Computed values

Crystal & Symmetry & Case & Functional & Remark & Isotropic HFCC of ²⁹Si [MHz] & ²⁹Si anisotropic HFCC A$_{aniso}$ (A∥ = A$_{iso}$ + 2A_aniso) [MHz] \\
\hline
Si (elemental silicon) & - & As$_{Si}$–Zn$_{Si}$ center, charge 0, spin 1/2, about Cs symmetry, nucleus: Si with 4 Si at 2.36 to 2.37 Å, 3.83 Å from the atom with the most spin, mean of 2 alike & DD-PBE0 on HSE06 geometries & the isotropic part lacks core polarization & -9.93 & -4.17 \\
β-Si3N4 & P63/m & vacancy of Si, charge -3, spin 1/2, about Cs symmetry, nucleus: Si with 4 N at 1.66 to 1.76 Å, 3.7 Å from the atom with the most spin, mean of 2 alike & r2SCAN on HSE06 geometries & the isotropic part lacks core polarization & 2.30 & -1.31 \\